Si-rich a-SiN:H with 13 at.% H (Si52N56H16 model), reaction Si-N + HBr → Si-Br + H-N of one molecule with one Si-N bond, with the molecule sitting by a typical 1.75 Å bond, before it reacts, whose attacked Si has 1 H and 3 N neighbours and whose leaving N has 3 Si neighbours at 108° and 133° to the bond
functional: r2SCAN+rVV10
remark: the glass is a bond-switching model
Bader charge of the attacked Si: 3.00 e
Bader charge of the leaving N: -2.30 e
Bader charge of the molecule's Br: -0.10 e
Bader charge of the transferred H: 0.10 e